TM run on ordered HfSe₁.₅Te₀.₅ in P2/m, neutral Li at an interstitial site, 24-atom cell, from the pure elements (remark: doubtful: it includes the strain energy of another functional's geometry) finished: ΔEf = -1.49 eV
HSE06+D3 run on TeSe₂ in R3̄m, nanosheet, 2 layers finished: computed electronic band gap = 0.73 eV
r²SCAN run on Y₂InN (yttrium indium nitride) in Cmcm finished: mean density of states in a window of roughly ±0.2 eV centred on EF = 0.675 states/eV per atom
RS-DDH run on Sn₂F₃Cl in P2₁3, neutral Cl self-interstitial, 24-atom cell finished: computed E_gap (HOMO-LUMO) = 2.128 eV, net μ_spin per cell = 1 μB, largest atomic spin magnetic moment = 0.383 μB
GGA-PBEsol run on PtPd₆Au₂ intermetallic in C2/m, (100) surface, 12.5 Å film finished: work function Φ = 5.14 eV
r2SCAN+rVV10 run on TiMoS2Te2 in P-6m2 finished: mean density of states in a window of roughly ±0.4 eV centred on EF = 0.595 states/eV per atom, spin polarisation in the vicinity of the Fermi level = 12.58 %, largest atomic spin magnetic moment = 0.168 μB
LAK run on Sr₂SbAsO₆ in C2/m (remark: doubtful: it includes the strain energy of another functional's geometry) finished: ΔH_mix relative to SrSbO₃ (C2/m) and SrAsO₃ (C2/m) = -22.90 meV per atom
PET-MAD-S 1.6+D3(BJ) (machine-learned potential) run on Y₂CI₂ in R3̄m, Ge incorporated on the C sublattice, 1 in 7 finished: substitutional energy = -0.62 eV
rev-vdW-DF2 run on ordered Ba₀.₅Ca₀.₅As in P6̄m2, (112̄0) surface, 14.2 Å film (remark: doubtful) finished: work function Φ = 2.77 eV
r²SCAN run on MoCo3Si5 in I-4m2, Ni substituting for Co (next to 8 Si), 1 in 12 finished: substitutional energy = -0.20 eV
r²SCAN run on MoWRu₅Cu intermetallic in Amm2 finished: average nearest-neighbor distance around Mo (CN = 12) = 2.691 angstrom
r²SCAN run on YPtAg intermetallic, thin (010)-oriented layer, about 14 Å thick (on the ordered crystal's own axes), with Nd for the outermost Y (remark: doubtful: the cell isn't fully relaxed) finished: magnetic moment = 0.40 Bohr magnetons per atom